{"formula": "chalcopyrite CuBS2", "case": "Fe_Cu, 1 of 8 replaced", "xc": "r2SCAN meta-GGA", "lattice constant a [Å]": 4.988, "lattice constant c [Å]": 9.049, "mean distance from the doped site to its 4 nearest neighbours [Å]": 2.263, "change in volume per atom [%]": 0.192}
{"formula": "monoclinic Mg2VI6", "sg": "C2/m, no. 12", "case": "2D form, 2-layer slab", "xc": "EV93", "largest spin moment on one atom [μB]": 2.639}
{"formula": "rhombohedral Te2As2Se", "sg": "R-3m, no. 166", "case": "2D form, number of layers: 1", "xc": "HSE06+D3", "electron affinity [eV]": 3.9}
{"formula": "cubic MgRhCuSn", "sg": "F-43m, no. 216", "case": "(110) surface plane, film thickness 11.1 Å", "xc": "DFT-LDA", "density of states within about 0.2 eV of the Fermi level [states/eV per atom]": 0.446}
{"formula": "Ni3P", "sg": "P1", "case": "O substituting for P, 1 in 8", "xc": "r²SCAN+rVV10", "density of states within about 0.4 eV of the Fermi level [states/eV per atom]": 0.697}
{"formula": "rhombohedral Ga4AlPSb4", "sg": "R3m, no. 160", "case": "(11-20) surface plane, film thickness 8.5 Å", "xc": "HSE06 hybrid DFT", "ionization potential [eV]": 5.1}
{"formula": "orthorhombic CoIn2", "sg": "Fddd, no. 70", "case": "(100) surface plane, film thickness 7.7 Å", "xc": "HISS", "remark": "doubtful", "spin polarisation near the Fermi level [%]": 8.42}
{"formula": "tetragonal PtAl4Ge", "sg": "P4/mmm, no. 123", "xc": "HISS+SOC", "density of states within about 0.2 eV of the Fermi level [states/eV per atom]": 0.161}